trigonal Ga$_{3}$Mn$_{2}$ in P$\bar{3}$m1, (0001) biaxial strain, ε = -3.6% by DFT-PBEsol → strain normal to the (0001) plane 1.418 %
URhIn in P-62m, +1% biaxial strain in the (0001) plane by DFT-PBEsol → strain normal to the (0001) plane -1.432 %
trigonal AlGa$_{3}$Se$_{3}$Te in P3m1, (0001) biaxial strain, ε = +1% by HSE06+D3 → strain normal to the (0001) plane -0.501 %
rhombohedral CsF$_{6}$Tc in R$\bar{3}$m, (0001) biaxial strain, ε = +1.5% by DFT-r2SCAN → strain normal to the (0001) plane -1.292 %
21H-SiC in P3m1, -2% biaxial strain in the (0001) plane by DFT-HSE06 → strain normal to the (0001) plane 0.419 %
rhombohedral Pt in R$\bar{3}$m, (0001) biaxial strain, ε = +1% by DFT-r2SCAN → strain normal to the (0001) plane -1.221 %
MAX-phase InNZr$_{2}$, (0001) biaxial strain, ε = -1.6% by DFT-r2SCAN → strain normal to the (0001) plane 1.296 %
hexagonal AuSbZn in P6$_{3}$mc, (0001) biaxial strain, ε = +1.5% by DFT-PBEsol → strain normal to the (0001) plane -1.464 %
Cd2Zn4S5Te in P3, -1.5% biaxial strain in the (0001) plane by DFT-r2SCAN → strain normal to the (0001) plane 1.008 %
InSnO3 in P-31m, -2.4% biaxial strain in the (0001) plane by DFT-r2SCAN → strain normal to the (0001) plane 2.410 %
trigonal AgF$_{6}$KPt in P312, (0001) biaxial strain, ε = -2% by DFT-r2SCAN → strain normal to the (0001) plane 4.184 %
trigonal Mo$_{3}$Nb$_{4}$W$_{2}$ in P$\bar{3}$m1, (0001) biaxial strain, ε = +1% by DFT-r2SCAN → strain normal to the (0001) plane -1.148 %
TaWMo2C4 in P3m1, +1% biaxial strain in the (0001) plane by DFT-r2SCAN → strain normal to the (0001) plane -0.354 %
trigonal Mo$_{3}$S$_{6}$Te$_{2}$Ti in P3m1, (0001) biaxial strain, ε = +0.8% by r²SCAN+D3(BJ) → strain normal to the (0001) plane -0.361 %
trigonal BaMnO$_{6}$Os in P312, (0001) biaxial strain, ε = -4.5% by DFT-r2SCAN → strain normal to the (0001) plane 4.643 %
rhombohedral S$_{6}$SnTiZr in R3, (0001) biaxial strain, ε = +1% by HSE06+D3 → strain normal to the (0001) plane -0.443 %
rhombohedral AsGa$_{4}$In$_{3}$P$_{6}$ in R3m, (0001) biaxial strain, ε = +3% by DFT-HSE06 → strain normal to the (0001) plane -1.458 %
NaBiTi2O6 in R3, -2.4% biaxial strain in the (0001) plane by DFT-r2SCAN → strain normal to the (0001) plane 1.726 %
hexagonal FeGaSnZr$_{6}$ in P$\bar{6}$, (0001) biaxial strain, ε = -3% by DFT-r2SCAN → strain normal to the (0001) plane 4.114 %
1T-VTe2 in P-3m1, -3% biaxial strain in the (0001) plane by rev-vdW-DF2 → strain normal to the (0001) plane 5.192 %
trigonal S$_{3}$Se$_{2}$TeZr$_{3}$ in P3m1, (0001) biaxial strain, ε = -1.6% by r²SCAN+D3(BJ) → strain normal to the (0001) plane 0.822 %
trigonal AsB$_{2}$P in P3m1, (0001) biaxial strain, ε = +1.2% by DFT-PBEsol → strain normal to the (0001) plane -0.156 %
trigonal Br$_{2}$Cl$_{4}$Hf$_{3}$ in P3m1, (0001) biaxial strain, ε = -1.5% by HSE06+D3 → strain normal to the (0001) plane 0.629 %
AgZnIn2 in R-3m, +1.2% biaxial strain in the (0001) plane by DFT-r2SCAN → strain normal to the (0001) plane -1.069 %
trigonal H$_{2}$O$_{6}$P$_{2}$Zr in P$\bar{3}$m1, (0001) biaxial strain, ε = +0.8% by HSE06+D3 → strain normal to the (0001) plane -1.201 %
trigonal BIn$_{3}$N$_{2}$P$_{2}$ in P3m1, (0001) biaxial strain, ε = -1.2% by DFT-r2SCAN → strain normal to the (0001) plane 0.588 %
hexagonal CaIrO$_{3}$ in P6$_{3}$22, (0001) biaxial strain, ε = +1.5% by DFT-r2SCAN → strain normal to the (0001) plane -0.813 %
trigonal Ga$_{7}$InSe$_{5}$Te$_{3}$ in P3m1, (0001) biaxial strain, ε = -1.5% by HSE06+D3 → strain normal to the (0001) plane 0.873 %
trigonal Al$_{5}$InP$_{3}$Sb$_{3}$ in P3m1, (0001) biaxial strain, ε = -0.8% by DFT-r2SCAN → strain normal to the (0001) plane 0.395 %
rhombohedral CoNiSi$_{2}$Ti$_{2}$ in R3m, (0001) biaxial strain, ε = +3% by DFT-r2SCAN → strain normal to the (0001) plane -3.251 %
trigonal IrMoO$_{6}$Ru in P3m1, (0001) biaxial strain, ε = -2.4% by DFT-PBEsol → strain normal to the (0001) plane 3.180 %
D024 Pt$_{3}$Ti in P6$_{3}$/mmc, (0001) biaxial strain, ε = +1% by DFT-r2SCAN → strain normal to the (0001) plane -0.775 %